Calculations on tetragonal FeNi2Cu (No. 123) with r2SCAN meta-GGA yield a net magnetic moment of 1.14 μB per atom.
With r2SCAN meta-GGA, we obtain for NiMoN2 (R3m) a volume of 9.4 Å³ per atom.
Calculations on orthorhombic AlHTe (No. 19) with r2SCAN+rVV10 yield a formation energy of -0.30 eV per atom.
With r2SCAN meta-GGA, we obtain for trigonal Pd2HfO6 (No. 162) a density of 8.05 g/cm³, an energy above competing phases of 52 meV/atom and a cohesive energy of 5.03 eV/atom.